Calculated properties

| crystal | symmetry | theory | E_f [eV per atom] |
|---|---|---|---|
| GeO3Sr | P-1, No. 2 | r²SCAN | -2.52 |
| BaIn | P63/mmc, No. 194 | r2SCAN+rVV10 | -0.45 |
| LaSbO4 | P21/c | r2SCAN+rVV10 | -2.63 |
| Pb3SnZr5 | P63/mcm, No. 193 | r²SCAN | -0.46 |
| CuTe3Y4 | Cmmm, No. 65 | r²SCAN | -1.21 |
| BaPdBi | Pnma | r²SCAN | -0.81 |
| HgCd4O5 | R-3m | r²SCAN | -1.09 |
| Al2Cu3Gd | Cmmm, No. 65 | r²SCAN | -0.42 |
| Ac2Cu3 | Cmcm, No. 63 | r²SCAN | -0.16 |
| CrO5Ti2 | Cmcm, No. 63 | r2SCAN+U | -2.90 |
| Cs4Ca3H10 | I4/mmm | r²SCAN | -0.49 |
| Mn2GaTaO6 | R3 | r2SCAN+U | -2.48 |
| CoFeTc2 | F-43m, No. 216 | r²SCAN | 0.12 |
| Al2CoMg | Cmcm, No. 63 | r²SCAN | -0.18 |
| Bi2O6Sr | P-31m, No. 162 | HSE | -1.31 |
| C2ThZr | R-3m, No. 166 | r²SCAN | -0.57 |